Computed values

Calculations on the band of the C-H stretch of CH bonded to two C and Zr (5 modes per cell) at the reacting site after the step O-SiMe3* + ZrCp(NMe2)3 → O-Zr(C5H5)(NMe2)2* + SiMe3(NMe2) (earlier: SiMe3(NMe2) binds at O-H and loses NMe2 as HNMe2) on OH-terminated α-cristobalite SiO$_{2}$(101) with 4.9 single Si-OH groups per nm² (1.6 nm² cell) with r2SCAN+rVV10 (remark: the product may have lower forms) yield a mean length of the stretching bonds of 1.081 Å and a Cartesian force constant between the bond's two atoms (along the bond) of 33.6 eV/Å². With r2SCAN+rVV10, we obtain for the band of the antisymmetric Si-Cl stretch of Cl bonded to Ru and Si (one mode per cell) at the reacting site after the step SiCl4 → SiCl3* + Cl* on uncovered (0001) face of ruthenium (1.0 nm² cell) (remark: the product may have lower forms) a mean length of the stretching bonds of 2.177 Å and a Cartesian force constant between the bond's two atoms (along the bond) of 6.4 eV/Å².